Calculated properties

Calculations on neutral nitrogen at an interstitial site in Ba3CaIr2O9 (space group #164) (supercell size: 30 atoms, reference: pure elements) with r²SCAN+rVV10 (remark: doubtful: it includes the strain energy of another functional's geometry) yield a formation energy E_f of 2.71 eV. Calculations on TaCo6Al (space group P-6m2) with LDA yield a DOS within ~0.4 eV of EF of 1.416 states/eV per atom, a spin polarization near EF of -36.00 % and a maximum site-projected spin moment of 0.959 μ_B. Calculations on Pt4Ag (space group #12) with r2SCAN yield a volume per atom of 15.6 Å³/atom. With PBEsol, we obtain for Fe substituting for Cr in CrMnO4 (space group Cmcm) (1 in 6) (remark: not the ground state; doubtful: the moment doesn't fit the electron count, so bands are partly filled on this k-mesh) a cell spin magnetic moment of 31.48 μ_B and a maximum site-projected spin moment of 3.397 μ_B.